Calculated properties

| Crystal | Space group | Case | Method | Remark | Result |
|---|---|---|---|---|---|
| Ca₂Sn₃O₈ | P6₃mc | temperature: 300 | Boltzmann equation in PET-MAD, on a structure that the potential relaxed and DFT didn't | - | Tr(κ_L)/3 at room temperature (BTE, ML interatomic potential) 5.79 W/(m·K); lattice thermal conductivity (LTC) along the highest-LTC direction, MLFF-based BTE, 300 K 7.04 W/(m·K); lowest principal lattice thermal conductivity (LTC) at room temperature from a phonon BTE calculation with a machine learning potential (MLP) 3.28 W/(m·K); ratio of maximum to minimum directional lattice thermal conductivity at room temperature from the Boltzmann transport equation with a machine learning interatomic potential 2.15; mean phonon thermal conductivity κ_ph at room temperature for isotopically pure material (Boltzmann transport, machine-learned force field) 5.91 W/(m·K); MLIP-predicted mean relative line width of the phonon modes at room temperature from the Peierls-Boltzmann equation 1.57 % |
| Mg3VO4 | Pm-3m | - | r²SCAN+U | - | minimum optical vibrational frequency 245 cm⁻¹ |
| CuRuO₄ | Pnc2 | - | DFT-r2SCAN | - | ΔH_f -0.8 eV atom⁻¹ |
| Ba₂Ag₂Sn | C2/c | - | DFT-r2SCAN | - | net magnetization 0.0 μB/atom |
| CuMg₂GaSe₄ | I4̄2m | - | DD-r²SCANH with spin-orbit coupling | - | DD-r2SCANH minimum direct gap minus fundamental gap 0.00 eV |
| Tb7NiI12 | R-3 | - | DFT-r2SCAN | - | ΔH_f -1.4 eV atom⁻¹ |
| Mo₂O₃ | R3̄c | - | r²SCAN+rVV10 | - | theoretical density 7.67 g/cm3; decomposition energy ΔE_d (compound minus competing phases) 13 meV atom⁻¹; atomization energy per atom 6.04 eV atom⁻¹; total DOS at the Fermi energy 0.12 per eV per atom |
| NdPdBr | P-3m1 | - | DFT-HSE06 | 4f levels left out | calculated VBM–CBM gap 1.0 eV |